Simulation summary

Compound  Case  Theory  Remark  ¹⁷O quadrupolar coupling constant C_Q [MHz]  Quadrupolar asymmetry parameter ηQ
a-InGaZnO4  O atom (bonded to 1 In, 1 Ga and 2 Zn; 3.26 Å from the defect) at an O vacancy holding one H (charge +1; as H on metal; the missing O was bonded to 1 In, 1 Ga and 1 Zn; nearest metals Ga at 2.0 Å, In at 2.3 Å, Zn at 2.5 Å, Ga at 2.8 Å and Ga at 3.2 Å)  r2SCAN meta-GGA  such values missed their lab check; a learned potential made the glass  1.73  0.76